Simulation summary

Crystal; Space group; System; Method; Remark; Result
K2Ba7Al12O24Te; R3m; -; DFT (r2SCAN); -; ΔHf -3.1 eV per atom
V5B6(116) surface; I4_1/amd; -; DFT (r2SCAN); -; surface energy σ 3.2 J m⁻²
Ti8W2Os7Si2; I4/mmm; -; DFT (r2SCAN); -; "calculated density 12.82 g/cm^3; atomisation energy per atom 6.94 eV per atom; D(EF) 0.259 per eV per atom"
ZnCs2GeS4; C2; -; hybrid DFT (HSE06); -; "calculated minimum direct energy gap 4.05 eV; calculated Eg (with SOC) 3.99 eV"
Ti5Ge4(111) surface; Pnma; -; DFT-PBEsol; -; work function 4.3 eV
Li5Mn11O24; C2/m; -; r²SCAN+U; -; "calculated density 4.11 g/cm^3; decomposition energy (negative if stable) 34 meV per atom"
Hg2PdK2(010) surface; Cmce; slab: large; RPBE; relaxed again to an a axis 10% longer than its try's; "E_ads(H) from RPBE -0.03 eV; ΔE_ads(CO) at the RPBE level -0.81 eV; ΔE(*H) − ΔE(*CO) (GGA-RPBE) 0.78 eV"
K2Ti3Te4; C2/m; (001) surface; r²SCAN+rVV10; -; work function 2.9 eV